First-principles data

Within r²SCAN, CaTi4Sn3O12 (P-1) is found to have a calculated band gap of 1.75 eV. triclinic Rb2MgZn2Si2H10 (P-1) was studied in r²SCAN, where its shear modulus equals 13 GPa and its Young's modulus equals 34 GPa.